aluminum(I) bromide (AlBr) (F4̄3m) / DD-r2SCANH with spin-orbit coupling / smallest vertical gap relative to the band gap E_g, both from DD-r2SCANH 0.34 eV